Calculated properties

Formula & Space group & Functional & Calculated bandgap energy [eV] \\
\hline
ordered Mg$_{0.5}$Zn$_{0.5}$Te & I-42d, No. 122 & SCAN & 2.25 \\